* amorphous SiO2 with 4.1 OH per nm², reaction O-H* + MoO2Cl2 → O-MoO2Cl* + HCl at a full inhibitor layer of pinacolborane (bound by HBpin + H* → BC6H12O2* + H2; 2.8 per nm²), 1.45 nm² cell: ωB97M-V//r2SCAN+rVV10 (remark: not checked against measurements; one patch of a glass that a learned potential made; the reference layer relaxed to a lower form; the slab has a lower form) ETS − E(separated reactants) 1.04 eV, activation barrier from the adsorbed state 1.55 eV, ΔE, separated reactants → adsorbed products 0.85 eV, reaction energy from the separated reactants to the separated products 0.82 eV